tetragonal Ag4HfTe4 (silver hafnium telluride) in I-42m, no. 121, conduction-band electrons by r²SCAN with spin–orbit coupling -> thermopower at 300 K for a doping level of 1e+18 cm⁻³ -598 μV/K, thermopower at 300 K for a doping level of 1e+19 cm⁻³ -400 μV/K, thermopower at 300 K for a doping level of 1e+20 cm⁻³ -211 μV/K, thermopower at 300 K for a doping level of 1e+21 cm⁻³ -51 μV/K
orthorhombic H3O5LiS in Pna21, no. 33, holes by r²SCAN with spin–orbit coupling (remark: The holes are so heavy that they may hop rather than move in bands, which the calculation assumes) -> thermopower at 300 K for a doping level of 1e+18 cm⁻³ 767 μV/K, thermopower at 300 K for a doping level of 1e+19 cm⁻³ 568 μV/K, thermopower at 300 K for a doping level of 1e+20 cm⁻³ 370 μV/K, thermopower at 300 K for a doping level of 1e+21 cm⁻³ 175 μV/K
monoclinic Ba5SrTe6 (barium strontium telluride) in C2/m, no. 12, conduction-band electrons by r²SCAN with spin–orbit coupling -> thermopower at 300 K for a doping level of 1e+18 cm⁻³ -488 μV/K, thermopower at 300 K for a doping level of 1e+19 cm⁻³ -293 μV/K, thermopower at 300 K for a doping level of 1e+20 cm⁻³ -119 μV/K, thermopower at 300 K for a doping level of 1e+21 cm⁻³ -26 μV/K
monoclinic TaNb3V4O20 (tantalum niobium vanadium oxide) in Pm, no. 6, holes by HSE06 with spin–orbit coupling -> thermopower at 300 K for a doping level of 1e+18 cm⁻³ 678 μV/K, thermopower at 300 K for a doping level of 1e+19 cm⁻³ 480 μV/K, thermopower at 300 K for a doping level of 1e+20 cm⁻³ 284 μV/K, thermopower at 300 K for a doping level of 1e+21 cm⁻³ 102 μV/K
monoclinic RbH2PO4·H2O in P21/c, no. 14, conduction-band electrons by HSE06 with spin–orbit coupling -> thermopower at 300 K for a doping level of 1e+18 cm⁻³ -404 μV/K, thermopower at 300 K for a doping level of 1e+19 cm⁻³ -214 μV/K, thermopower at 300 K for a doping level of 1e+20 cm⁻³ -68 μV/K
tetragonal Mg2Ir5AlB2 (magnesium iridium aluminum boride) in P4/mbm, no. 127, conduction-band electrons by r²SCAN with spin–orbit coupling (remark: The undoped crystal's own electrons and holes change the coefficient by 10 μV/K or more up to 10²¹ per cm³ at 300 K, up to 10²¹ at 600 K and up to 10²¹ at 900 K, and the second set's often at heavier doping and lower temperature too. Those values, of which some even have their sign reversed, hang on the overlap, and on giving electrons and holes the same relaxation time. r2SCAN can close a real gap) -> thermopower at 300 K for a doping level of 1e+18 cm⁻³ 7 μV/K, thermopower at 300 K for a doping level of 1e+19 cm⁻³ 7 μV/K, thermopower at 300 K for a doping level of 1e+20 cm⁻³ 7 μV/K, thermopower at 300 K for a doping level of 1e+21 cm⁻³ 5 μV/K
CdZnS2 in I-42d, electrons by HSE06 with spin–orbit coupling -> thermopower at 300 K for a doping level of 1e+18 cm⁻³ -280 μV/K, thermopower at 300 K for a doping level of 1e+19 cm⁻³ -111 μV/K, thermopower at 300 K for a doping level of 1e+20 cm⁻³ -29 μV/K
monoclinic BaPt2P3 (barium platinum phosphide) in P21/c, no. 14, holes by HSE06 with spin–orbit coupling -> thermopower at 300 K for a doping level of 1e+18 cm⁻³ 413 μV/K, thermopower at 300 K for a doping level of 1e+19 cm⁻³ 226 μV/K, thermopower at 300 K for a doping level of 1e+20 cm⁻³ 115 μV/K, thermopower at 300 K for a doping level of 1e+21 cm⁻³ 54 μV/K
chalcopyrite silver selenogallate, conduction-band electrons by r²SCAN with spin–orbit coupling -> thermopower at 300 K for a doping level of 1e+18 cm⁻³ -209 μV/K, thermopower at 300 K for a doping level of 1e+19 cm⁻³ -70 μV/K
orthorhombic CaIr2B2 (calcium iridium boride) in Fddd, no. 70, holes by HSE06 with spin–orbit coupling -> thermopower at 300 K for a doping level of 1e+18 cm⁻³ 6 μV/K, thermopower at 300 K for a doping level of 1e+19 cm⁻³ 6 μV/K, thermopower at 300 K for a doping level of 1e+20 cm⁻³ 6 μV/K, thermopower at 300 K for a doping level of 1e+21 cm⁻³ 13 μV/K
orthorhombic silver metasilicate in P212121, no. 19, conduction-band electrons by r²SCAN with spin–orbit coupling (remark: The undoped crystal's own electrons and holes change the coefficient by 10 μV/K or more up to 10¹⁸ per cm³ at 900 K, and the second set's often at heavier doping and lower temperature too. Those values hang on the gap, and on giving electrons and holes the same relaxation time. r2SCAN usually makes a gap too narrow. HSE06 gives these bands a gap of 2.00 eV) -> thermopower at 300 K for a doping level of 1e+18 cm⁻³ -407 μV/K, thermopower at 300 K for a doping level of 1e+19 cm⁻³ -216 μV/K, thermopower at 300 K for a doping level of 1e+20 cm⁻³ -69 μV/K
ZnH2Se2O8 in P21/c, electrons by r²SCAN with spin–orbit coupling -> thermopower at 300 K for a doping level of 1e+18 cm⁻³ -414 μV/K, thermopower at 300 K for a doping level of 1e+19 cm⁻³ -223 μV/K, thermopower at 300 K for a doping level of 1e+20 cm⁻³ -74 μV/K